* Na4AgAsSe (space group Imma): DFT (r2SCAN) mass per unit volume 3.49 g/cm³, energy above the convex hull of competing phases 51 meV atom⁻¹, cohesive energy 2.56 eV per atom
* Ba3LaRu2Ta2O12 (space group P-4m2): DFT (r2SCAN) mass per unit volume 8.20 g/cm³, cohesive energy 6.43 eV per atom, N(E_F) 0.286 per eV per atom
* rhombohedral In16 O56 Pt1 Sn15 (space group R-3m, No. 166): DFT (r2SCAN) mass per unit volume 7.33 g/cm³, energy above the convex hull of competing phases 93 meV atom⁻¹, cohesive energy 4.60 eV per atom
* hexagonal Ga2 Mg1 N2 (space group P63/mmc, No. 194): DFT (r2SCAN) mass per unit volume 5.49 g/cm³, energy above the convex hull of competing phases -9 meV atom⁻¹, cohesive energy 4.06 eV per atom
* double perovskite Ba2MgWO6 (space group Fm-3m): DFT (r2SCAN) mass per unit volume 7.20 g/cm³, energy above the convex hull of competing phases -54 meV atom⁻¹, cohesive energy 6.09 eV per atom
* BaRh2Se4 (space group Pmmn): r²SCAN+rVV10 mass per unit volume 6.22 g/cm³, energy above the convex hull of competing phases 57 meV atom⁻¹, cohesive energy 4.53 eV per atom
* trigonal In4 S9 Sb2 (space group P-3c1, No. 165): DFT (r2SCAN) mass per unit volume 4.68 g/cm³, energy above the convex hull of competing phases 82 meV atom⁻¹, cohesive energy 3.29 eV per atom
* CsHfSbTe (space group R3m): r²SCAN+rVV10 mass per unit volume 6.76 g/cm³, energy above the convex hull of competing phases 119 meV atom⁻¹, cohesive energy 4.05 eV per atom, N(E_F) 0.03 per eV per atom
* rhombohedral La2 O5 Sr2 (space group R-3m, No. 166): r²SCAN+rVV10 mass per unit volume 5.85 g/cm³, energy above the convex hull of competing phases 93 meV atom⁻¹, cohesive energy 6.29 eV per atom
* NH4Cd2ClF4 (space group Pnma): r²SCAN+rVV10 mass per unit volume 4.35 g/cm³, energy above the convex hull of competing phases 16 meV atom⁻¹, cohesive energy 3.41 eV per atom
* ScAg3 (space group I4/mmm): DFT (r2SCAN) mass per unit volume 8.46 g/cm³, energy above the convex hull of competing phases 40 meV atom⁻¹, cohesive energy 3.35 eV per atom, N(E_F) 0.41 per eV per atom
* zinc-blende MgSe (space group F-43m): DFT (r2SCAN) mass per unit volume 3.27 g/cm³, energy above the convex hull of competing phases 5 meV atom⁻¹, cohesive energy 3.59 eV per atom; vs measured: MgSe (cubic): density = 4.2 g/cm³; MgSe (phase not stated): cohesive energy = 662 kJ/mol (heats of formation)
* tetragonal Fe11 Ga1 Y1 (space group P4/nmm, No. 129): DFT (r2SCAN) mass per unit volume 7.28 g/cm³, energy above the convex hull of competing phases 45 meV atom⁻¹, cohesive energy 4.56 eV per atom, N(E_F) 0.73 per eV per atom
* hexagonal Hf1 N2 Zn1 (space group P63mc, No. 186): DFT (r2SCAN) mass per unit volume 9.36 g/cm³, energy above the convex hull of competing phases -66 meV atom⁻¹, cohesive energy 5.52 eV per atom
* Mg2Tc(BF4)6 (space group P-1): r²SCAN+rVV10 mass per unit volume 2.95 g/cm³, energy above the convex hull of competing phases 29 meV atom⁻¹, cohesive energy 5.20 eV per atom
* tetragonal Fe2 Si2 Zr1 (space group I4/mmm, No. 139): DFT (r2SCAN) mass per unit volume 6.04 g/cm³, energy above the convex hull of competing phases -18 meV atom⁻¹, N(E_F) 0.51 per eV per atom
* ScIrTe (space group F-43m): DFT (r2SCAN) mass per unit volume 9.68 g/cm³, energy above the convex hull of competing phases 76 meV atom⁻¹, cohesive energy 5.49 eV per atom, N(E_F) 0.00 per eV per atom
* tetragonal Co2 Hf1 Sb4 Si8 Zr1 (space group I422, No. 97): DFT (r2SCAN) mass per unit volume 5.98 g/cm³, energy above the convex hull of competing phases 525 meV atom⁻¹, cohesive energy 4.17 eV per atom, N(E_F) 0.37 per eV per atom
* orthorhombic Ge1 N2 Te1 Zr6 (space group Pmmn, No. 59): DFT (r2SCAN) mass per unit volume 7.34 g/cm³, energy above the convex hull of competing phases 19 meV atom⁻¹, cohesive energy 6.24 eV per atom, N(E_F) 0.31 per eV per atom
* tetragonal Al10 Ba1 Ni8 (space group P4/mmm, No. 123): DFT (r2SCAN) mass per unit volume 5.14 g/cm³, energy above the convex hull of competing phases 96 meV atom⁻¹, cohesive energy 4.48 eV per atom, N(E_F) 0.48 per eV per atom
* tetragonal Ba2 H1 Lu1 O5 Zr1 (space group I4mm, No. 107): DFT (r2SCAN) mass per unit volume 6.66 g/cm³, energy above the convex hull of competing phases 19 meV atom⁻¹, cohesive energy 6.19 eV per atom
* monoclinic Ge2 Hf1 O6 (space group C2/c, No. 15): r²SCAN+rVV10 mass per unit volume 5.58 g/cm³, energy above the convex hull of competing phases 117 meV atom⁻¹, cohesive energy 5.98 eV per atom
* NiCo3Sn6Te6 (space group R-3): DFT (r2SCAN) mass per unit volume 7.36 g/cm³, energy above the convex hull of competing phases 17 meV atom⁻¹, cohesive energy 3.46 eV per atom, N(E_F) 0.24 per eV per atom
* orthorhombic Ag1 Ba2 O5 Ta1 (space group Cmcm, No. 63): DFT (r2SCAN) mass per unit volume 7.32 g/cm³, energy above the convex hull of competing phases 34 meV atom⁻¹, cohesive energy 5.93 eV per atom